{"compound": "MgO", "space_group": "Fm-3m", "system": "magnesium-site vanadium, neutral, 3 unpaired electrons", "method": "DFT (PBEsol)", "shortest V–O distance around V (×6) [angstrom]": 2.13, "k_stretch(V–O) for the 6 nearest O atoms [eV/Å²]": 4.3}
{"compound": "wurtzite ZnO", "system": "zinc-site vanadium, charge +3", "method": "HSE06 hybrid DFT", "d(V–O) to the closest O atom [angstrom]": 1.72, "V–O stretching force constant for the nearest O atom [eV/Å²]": 24.6, "d(V–O) for the 2nd–4th nearest O atoms [angstrom]": 1.73, "bond-stretching force constant between vanadium and each of its 2nd to 4th closest oxygen atoms [eV/Å²]": 23.1}
{"compound": "GaInZnO4", "space_group": "R3m", "system": "zinc-site vanadium, ordered model, charge +3", "method": "HSE06 hybrid DFT", "remark": "its small supercell probably lowers the symmetry", "shortest V–O distance around V (×3) [angstrom]": 1.73, "k_stretch(V–O) for the 3 nearest O atoms [eV/Å²]": 23.5, "interatomic distance r(V–O) to the 4th closest O atom [angstrom]": 1.76, "spring constant along the line from vanadium to the 4th closest oxygen atom [eV/Å²]": 17.7, "interatomic distance r(V–O) to the 5th closest O atom [angstrom]": 2.47, "spring constant along the line from vanadium to the 5th closest oxygen atom [eV/Å²]": -3.2}
{"compound": "monoclinic HfO2", "system": "hafnium-site vanadium, charge +1", "method": "HSE06 hybrid DFT", "interatomic distance r(V–O) to the 7th closest O atom [angstrom]": 2.60, "spring constant along the line from vanadium to the 7th closest oxygen atom [eV/Å²]": -4.2}